Computed values

ScAlP2 (P3m1) / DFT-PBE / reciprocal of the direction-averaged inverse hole effective mass: 2.325 m_e / Voigt–Reuss–Hill shear modulus: 17.71 GPa / Young's modulus (Voigt–Reuss–Hill average): 48.94 GPa / c11: 99.74 GPa / c12: 50.21 GPa